DFT results

At the DFT (PBEsol) level, S(Se)⁰ in tetragonal ordered CdS0.5Se0.5 (P4/mmm) (supercell size: 32 atoms, reference: pure elements) shows a formation energy E_f of -0.22 eV.

At the optB88-vdW level, Mo(W)⁰ (site 2 of 2) in hexagonal ordered W0.75Mo0.25S2 (P-6m2) (supercell size: 48 atoms, reference: pure elements) (remark: doubtful: it includes the strain energy of another functional's geometry) shows a formation energy E_f of -0.28 eV.

According to BLYP, a neutral W interstitial in NbWTe4 (P-6m2) (24-atom cell, from the pure elements) (remark: doubtful: it includes the strain energy of another functional's geometry) has a formation energy E_f of 3.35 eV.

At the SevenNet-l3i5 (machine-learned potential) level, a neutral Al vacancy (site 2 of 2) in AlF3 (Cmcm) (24-atom cell, F-rich) shows a formation energy E_f of 2.93 eV.

According to DFT-LDA, a neutral Hf vacancy in Hf2Ti6CN7 (I4/mmm) (32-atom cell, from the pure elements) (remark: doubtful: it includes the strain energy of another functional's geometry) has a formation energy E_f of 5.54 eV.

At the DFT (PBE) level, v(Ta)⁰ in rock salt TaC (tantalum-rich, 32 atoms/cell) shows a formation energy E_f of 4.13 eV.

According to PBEsol+D3(BJ), P(Al)⁰ (next to 1 As and 3 P) in monoclinic Ga2AlPAs2 (Pm) (supercell size: 24 atoms, reference: pure elements) (remark: doubtful: it includes the strain energy of another functional's geometry) has a formation energy E_f of 2.56 eV.

According to DFT (PBE), v(Ca)⁰ (7-fold site) in orthorhombic Ca3Al2Ge2 (Immm) (supercell size: 35 atoms, reference: pure elements) has a formation energy E_f of 2.16 eV.